Simulation summary

According to r2SCAN+D3(BJ), a phosphorus-for-arsenic substitution (P_As) (3-fold site) in As4Te3 (space group R-3m) (1/16 substitution) has a substitutional energy of 0.34 eV.

At the PET-OMat-S (machine-learned potential) level, a zinc-for-nickel substitution (Zn_Ni) in AgCo2Ni (space group P4/mmm) (1/8 substitution) shows a substitutional energy of -0.32 eV.

At the DFT-PBEsol level, As substituting for Se (site 2 of 3) in La3CuSiSe7 (space group P63) (1 in 14) shows a substitutional energy of 2.20 eV.

According to DFT-PBEsol, a phosphorus-for-germanium substitution (P_Ge) (site 2 of 7) in Ge11Sn (space group R3) (1/44 substitution) (remark: doubtful) has a substitutional energy of 0.47 eV.

According to r2SCAN+SOC, In substituting for Ga in Sc3GaO (space group P63/mmc) (1 in 6) has a substitutional energy of 0.13 eV.

At the DFT-r2SCAN level, a tin-for-indium substitution (Sn_In) (site 2 of 2) in In3La9N2 (space group P-3m1) (1/6 substitution) shows a substitutional energy of -0.57 eV.

At the rVV10 level, a niobium-for-tantalum substitution (Nb_Ta) (4-fold site) in ordered TaWS3.5Te0.5 (space group P1) (1/4 substitution) (remark: doubtful: it relaxed to a cell whose proportions differ from the given one's by over 8%) shows a substitutional energy of -0.15 eV.

At the DFT-PBEsol level, Pd substituting for Ni (site 2 of 4) in RhCo5Ni4 (space group P1) (1 in 12) shows a substitutional energy of 0.31 eV.

At the DFT-HSE06 level, a manganese-for-molybdenum substitution (Mn_Mo) in Mo2RhTi2 (space group I4/mmm) (1/10 substitution) shows a substitutional energy of 2.12 eV.

According to r2SCAN+SOC, a boron-for-carbon substitution (B_C) (next to 3 Ta and 3 V) in C2HfTaV (space group R3m) (1/14 substitution) (remark: doubtful: it includes the strain energy of another functional's geometry) has a substitutional energy of 0.57 eV.

According to MACE-MPA-0 (machine-learned potential), a carbon-for-nitrogen substitution (C_N) (next to 2 Al, 1 Ga and 1 In) in ordered In0.2Ga0.2Al0.6N (space group Cm) (1/15 substitution) has a substitutional energy of 2.86 eV.

At the DFT-HSE06 level, a lithium-for-iron substitution (Li_Fe) in L12 Fe3Ga (1/24 substitution) (remark: doubtful: it includes the strain energy of another functional's geometry) shows a substitutional energy of 0.29 eV.

At the DFT-r2SCAN level, a bismuth-for-tellurium substitution (Bi_Te) (site 5 of 5) in Se5SnTe5Zr4 (space group P3m1) (1/15 substitution) (remark: doubtful: it includes the strain energy of another functional's geometry) shows a substitutional energy of 1.87 eV.

At the PET-OMat-S (machine-learned potential) level, a boron-for-germanium substitution (B_Ge) in gamma-GeMg2O4 (1/8 substitution) shows a substitutional energy of 2.01 eV.

At the r2SCAN+rVV10 level, a lithium-for-magnesium substitution (Li_Mg) (4-fold site) in BMg3N3 (space group P4/mmm) (1/24 substitution) (remark: doubtful) shows a substitutional energy of 1.69 eV.

According to vdW-DF-cx, an yttrium-for-magnesium substitution (Y_Mg) (6-fold site) in Mg3Nb6O11 (space group P-3m1) (1/6 substitution) (remark: doubtful: it includes the strain energy of another functional's geometry) has a substitutional energy of -0.57 eV.

At the DFT-PBEsol level, substitutional scandium (Sc_Ni) in Ni (space group Fm-3m) (1/27 substitution) shows a substitutional energy of -0.99 eV.

According to rVV10, a phosphorus-for-tellurium substitution (P_Te) in TeV2 (space group P4/nmm) (1/8 substitution) has a substitutional energy of -0.70 eV.

According to r2SCAN+D3(BJ)-ATM, a substitutional rubidium impurity at the potassium site in RhKCs2F6 (space group Fm-3m) (sublattice concentration 1/4) has a substitutional energy of 0.33 eV.

At the DFT-PBEsol level, a germanium-for-gallium substitution (Ge_Ga) in ordered In0.6Ga0.4N (space group I-4m2) (1/10 substitution) shows a substitutional energy of 0.76 eV.

At the optB88-vdW level, a lutetium-for-palladium substitution (Lu_Pd) in delta-Al3Pd2 (1/12 substitution) (remark: doubtful: it includes the strain energy of another functional's geometry) shows a substitutional energy of 3.16 eV.

According to rVV10, a zinc-for-indium substitution (Zn_In) (next to 2 As and 2 Sb) in Al3As4In3Sb2 (space group P2) (1/6 substitution) (remark: doubtful: it includes the strain energy of another functional's geometry) has a substitutional energy of 0.29 eV.

At the SevenNet-l3i5 (machine-learned potential) level, a vanadium-for-tin substitution in hexagonal SnTi3 (1/6 substitution) shows a substitutional energy of 1.47 eV.

According to vdW-DF-cx, a platinum-for-niobium substitution (Pt_Nb) in C15 Cr2Nb (1/8 substitution) (remark: doubtful: it includes the strain energy of another functional's geometry) has a substitutional energy of -0.44 eV.